First-principles data

formula, case, functional, remark, result
the gas-phase reaction MoCp(CO)2(NO) → MoCp(CO)2 + NO, -, r2SCAN-D4//PBE0-D3(BJ), not checked against measurements; a ground state's spin is unsure, reaction enthalpy ΔrH at T = 298 K 370.4 kJ/mol
neutral Nb atom interacting with a neutral Cs atom in vacuum, lowest electronic state found, scalar-relativistic r2SCAN, -, energy of the highest occupied orbital at an internuclear distance of 1.4 Å -4.28 eV; energy of the highest occupied orbital at an internuclear distance of 1.5 Å -4.13 eV; energy of the highest occupied orbital at an internuclear distance of 1.6 Å -3.85 eV; energy of the highest occupied orbital at an internuclear distance of 1.8 Å -3.32 eV; energy of the highest occupied orbital at an internuclear distance of 2 Å -2.93 eV; energy of the highest occupied orbital at an internuclear distance of 2.2 Å -2.53 eV
aqueous-phase scission of the titanium–oxygen bond in Ti(OH)2F-OTi(OH)3 (a molecular model for TiO2) by the HF2⁻ ion, "3 further explicit waters, etchant at 1 mol/L, an alternative to the lowest path found, a path on which the metal first binds the new group", PBE0-D3(BJ)/SMD//B3LYP-D4, "this method missed its lab check; the metal has fewer neighbors than in many solids, so may react far more easily than its film; the metal may hold too few waters; ωB97M-V's barriers on metals are below measured ones; forms with a further bridge, which can be much lower, were left out", Gibbs energy of activation at 25 °C taken as the largest increase from the reactants or any preceding minimum 61.9 kJ/mol
HfF4(100), "ligand transfer F* + HCl → Cl* + HF, which hands Cl to a top Hf atom (originally bonded to 6 F), 1.52 nm² cell", rev-vdW-DF2//r2SCAN+rVV10, not checked against measurements, "initial-state adsorption energy E_ads (negative values indicate binding) -0.53 eV; reaction energy at infinite separation of both reactants and products 0.25 eV; ΔE from separated reactants to adsorbed products, prior to desorption -0.11 eV; energy change on desorption of the gaseous product 0.36 eV"
AlN(0001) with 75% NH2 and 25% NH3 on the top-layer Al sites, "Xe atom (no bond to the surface) of reacted XeF2 (split into Xe (with no bond to the surface), F (with no bond to the surface) and F (on Al)), coverage 1.00 per nm²", r2SCAN ΔSCF on r2SCAN+rVV10 geometries, "its lab check passed, but had no case like this; the slab has an unscreened polarization field; the slab's own field lowers the top's lines by roughly 0.55 eV against the substrate's; other products may be lower", "EB(Xe 3d5/2) (adsorbate-free surface E_vac = 0, calibrated to one experimental line) 674.65 eV"
amorphous In-Ga-Zn oxide (In:Ga:Zn = 4:1:1), "In atom (with a share of the trapped electrons; neighbours O at 2.08, 2.15 and 2.16 Å; nearest metal Zn at 2.74 Å; 1.78 Å from the defect) at an O vacancy holding one H (charge -1; as H on metal; the missing O was bonded to 1 In and 2 Ga; nearest metals Zn at 1.7 Å, In at 1.8 Å, In at 2.3 Å, In at 2.4 Å and Ga at 3.5 Å)", r2SCAN meta-GGA, "such values missed their lab check, which had only other elements; a learned potential made the glass; metals trap two of the electrons, and in HSE06 such forms are almost never as stable as charge +1", ¹¹⁵In nuclear quadrupole coupling constant (C_Q) -302 MHz; electric field gradient asymmetry parameter 0.53
reaction Al(iPr-amd)(C2H5)2* → Al(iPr-amd)(C2H5)* + C2H5* on Al/Ni-terminated NiAl(110), "iPr-amd: N,N'-diisopropylacetamidinate", harmonic transition-state theory on RPBE//rev-vdW-DF2, "the reactant is unbound in this method, so this means little", log10 k_fwd (s⁻¹) at 200 °C -2.5; log10 k_fwd (s⁻¹) at 300 °C -0.1; log10 k_fwd (s⁻¹) at 400 °C 1.6
NF3 adsorbed on germanium (100)-(2×1) terminated with one H per dimer atom, "coverage 0.78 per nm², intact", HSE06-D3//r2SCAN+rVV10, "not checked against measurements; at best metastable, as a reacted form is lower in r2SCAN+rVV10", adsorbate binding energy Eb (more negative = stronger binding) -0.12 eV